DFT results

K4ZnPAs (R3m); MACE-MPA-0 (machine-learned potential); enthalpy of formation -0.43 eV atom⁻¹
KFe₂As₂ (I4/mmm); PET-OMat-S (machine-learned potential); average volume per atom 20.0 Å^3/atom
HfTiSi₂ (P2₁/m), (010) face, film thickness 7.4 Å; PBE; specific surface energy 1.84 J/m2
TiNbO₄ (I4̄m2), (100) face, film thickness 7.8 Å; LDA; workfunction 4.02 eV